Computed values

crystal  space group  case  functional  remark  formation energy [eV per atom]  experiment
TaMoSi2C4  P3m1  -  rev-vdW-DF2  doubtful: it includes the strain energy of another functional's geometry  0.08  -
FeCo6Ni2  Immm  -  SevenNet-l3i5 (machine-learned potential)  -  0.01  -
Ag3GeS4  Pmn21  -  DFT (r2SCAN)  -  -0.25  -
Ra2PbTeO6  Fm-3m  -  DFT (r2SCAN)  -  -2.06  -
ZrRh5In4  P4/mmm  -  PET-OMAD-S (machine-learned potential)  -  -0.54  -
La4Se3S5  P1  -  DFT (r2SCAN)  -  -2.11  -
Hf4Cu4Ge2Si2BiSb3  Fmm2  -  r2SCAN+SOC  doubtful: it includes the strain energy of another functional's geometry  -0.27  -
ZrSnS3Se  Cm  -  MACE-MPA-0 (machine-learned potential)  doubtful: it includes the strain energy of another functional's geometry  -0.89  -
HfZr7N8O4  Imm2  -  MACE-MPA-0+D3(BJ) (machine-learned potential)  -  -2.10  -
TiNb3S8  P-3m1  -  r2SCAN+D3(BJ)  -  -1.33  -
MgYGe  I4/mmm  -  PET-OMAD-S (machine-learned potential)  -  -0.71  -
Cs5Hg19  I4/m  -  hybrid DFT (HSE06)  doubtful: it includes the strain energy of another functional's geometry  -0.22  -
HfTe5  Cm  -  rVV10  -  -0.33  -
Li8O2BrCl3  Amm2  -  MACE-MPA-0 (machine-learned potential)  -  -1.87  -
CaMgSb  I4/mmm  -  PET-OMat-S (machine-learned potential)  -  -0.71  -
Mg2YAu  Cmcm  -  BEEF-vdW  doubtful: it includes the strain energy of another functional's geometry  -0.47  -
Ca3PClIBr  Pmmm  -  PET-OMAD-S (machine-learned potential)  -  -1.80  -
CaZnGe  P63/mmc  -  r2SCAN+rVV10  -  -0.63  -
CuZn3Ga  Cmcm  -  PET-OMat-S (machine-learned potential)  -  -0.02  -
chalcopyrite CdSiAs2  -  -  DFT (LDA)  -  -0.10  formation enthalpy -0.193 eV/atom
ordered Ta0.5Nb0.5W2  P-3m1  -  DFT (r2SCAN)  -  -0.07  -
Y2O2BrI  P4mm  sheet, 1 layer  r2SCAN+D3(BJ)-ATM  -  -3.23  -
BaRhIrSn2  I-4m2  -  r2SCAN+SOC  -  -0.56  -
Ta3Nb2N5  P-6m2  -  AM05  doubtful: it includes the strain energy of another functional's geometry  -1.26  -